r2SCAN+U gives Li$_3$Ti$_2$V$_3$O$_{10}$ [P$\bar{1}$, no. 2] a volume per atom of 10.1 Å³ per atom.
r2SCAN gives InGaAsP [R3m, no. 160] a BTE-calculated LTC along the a axis at 300 K using r2SCAN of 21.77 W m⁻¹ K⁻¹, a b-axis lattice thermal conductivity at 300 K from the Boltzmann transport equation with r2SCAN of 21.77 W m⁻¹ K⁻¹, a c-axis phonon thermal conductivity κ$_{ph}$ at T = 300 K (Boltzmann transport equation, r²SCAN meta-GGA) of 21.10 W m⁻¹ K⁻¹, a phonon mean free path at 50% cumulative lattice thermal conductivity at 300 K (BTE, r2SCAN) of 283.4 nm, a κ$_L$ (avg., isotopically pure, 300 K, r2SCAN-BTE) of 21.73 W m⁻¹ K⁻¹ and a fractional four-phonon contribution to the inverse lifetime of heat-carrying phonons at 300 K from Boltzmann transport theory at the r2SCAN level of 13.0 %.
r2SCAN+rVV10 gives the MgTi$_2$O$_4$ (130) surface [Cmcm, no. 63] a work function of 1.99 eV.
Boltzmann equation in r2SCAN gives SrY2O4 [Pnma] a relative coherence contribution to the lattice thermal conductivity at 300 K (BTE, r2SCAN) of 10.64 %, a lattice thermal conductivity anisotropy κ$_{max}$/κ$_{min}$ at 300 K (r2SCAN) of 2.47, a smallest principal value of the lattice thermal conductivity tensor at 300 K calculated with the r²SCAN functional of 2.91 W m⁻¹ K⁻¹, a mean phonon Γ/ω (r2SCAN, 300 K) of 2.4 % and an orientation-averaged phonon thermal conductivity at 300 K from r²SCAN Boltzmann transport calculations of 4.39 W m⁻¹ K⁻¹. In experiments on it, the thermal conductivity is 7.6 W/(m K) (polycrystal, 300 K, 98.8% dense, laser flash).
r2SCAN predicts that the Ti$_6$VO$_{12}$ (31$\bar{4}$2) surface [R$\bar{3}$, no. 148] has a γ$_{surf}$ of 1.07 J/m^2.
PBEsol predicts that cubic dititanium carbide has a formation enthalpy of -0.71 eV per atom.
r2SCAN predicts that Y2CoSi2 [C2/m] has a root mean square Fermi velocity of 2.47 10⁵ m/s.
Boltzmann equation in the hybrid HSE06 gives ordered Mg$_{0.125}$Zn$_{0.875}$Se [F$\bar{4}$3m, no. 216] a κ$_L$,max/κ$_L$,min at 300 K (HSE06, BTE) of 1.00, a LTC in the most thermally resistive direction at 300 K from the phonon Boltzmann equation at the HSE06 level of 12.56 W m⁻¹ K⁻¹, a mean relative phonon linewidth at 300 K (BTE, HSE06) of 0.90 %, a direction-averaged lattice thermal conductivity κ$_{lat}$ at 300 K from the HSE06 phonon BTE of 12.56 W m⁻¹ K⁻¹ and a HSE06 mean lattice thermal conductivity κ$_{lat}$ at 300 K including boundary scattering in 20 nm grains of 3.18 W m⁻¹ K⁻¹.
HSE06 gives AcAsO [P222$_1$, no. 17] (temperature: 300) a HSE06 κ$_{ph}$(300 K) along the crystallographic c axis from the Peierls–Boltzmann equation of 3.49 W m⁻¹ K⁻¹.
r2SCAN gives CuAl2-type Ta$_2$Ni (wavelength: 633, thickness: 10) a lowest plasma energy E$_p$ over electric-field directions of 3.73 eV, a principal plasma energy ratio ħω_p,mid/ħω_p,max of 0.86, a reflectance at 633 nm of 59 %, a plasmonic quality factor −ε$_1$/ε$_2$ at 633 nm of 0.08, a L* value of 81 and a redness (a*) of -1.
a calculation of effective masses (r2SCAN on HSE06's structure, without spin-orbit coupling) predicts that Sr3MoO6 [P21/c] has an electron DOS mass of 1.31 mₑ, a hole DOS mass of 12.17 mₑ, an average hole effective mass of 5.30 mₑ, a smallest splitting between the lowest and next conduction bands near the conduction band minimum of 0.00 eV, an effective electron mass m$_n$* in the direction of lowest mass of 0.91 mₑ and a largest principal value of the conduction-band effective mass tensor of 2.00 mₑ.
Meep, on PBEsol gives orthorhombic palladium monogermanide (gap: HSE06, wavelength: 248, period: 100, width: 30, height: 150) a wire-grid extinction ratio (ER) at λ = 248 nm of 29.4 dB and a transmittance of the wire-grid polariser at a wavelength of 248 nm of 47 %.
r2SCAN+D4 predicts that rhombohedral bismuth has a magnetic moment per atom of 0.00 μB per atom.
G₀W₀@r2SCAN predicts that YSc3O6 [Ia-3] (gap: G0W0) has a calculated lowest direct QP bandgap (G0W0, before subtracting the exciton binding energy) of 6.32 eV.
HSE06 predicts that Pr$_2$TiO$_5$ [Pnma, no. 62] (remark: 4f levels left out) has a calculated lowest direct bandgap of 5.28 eV.
r2SCAN+rVV10 gives Ba3Ga4 [Immm] (remark: the magnetic order is undecided) a site magnetic moment (max.) of 0.02 μB, a μ$_{0M}$ of 0.02 T and an absolute DOS spin polarization at E$_F$ of 9 %.